Simulation summary

According to rev-vdW-DF2, the silicon atom adsorbed on the Al termination of NiAl(100) (1.5 Si atoms/nm², most stable site) has a Si height above the topmost atoms of the clean surface of 1.54 Å, a shortest d(Si–Al) of 2.52 Å, a shortest d(Si–Ni) of 2.95 Å and a net Bader charge of Si of -1.65 e.